Calculated properties

According to LDA, YPdP (F4̄3m, cubic) has a hole effective mass (harmonic mean over directions) of 0.165 m₀, a polycrystalline shear modulus in the Voigt-Reuss-Hill approximation of 40.03 GPa, a Young's modulus (Voigt–Reuss–Hill average) of 108.8 GPa, a C11 of 172.1 GPa and a C12 of 106.3 GPa.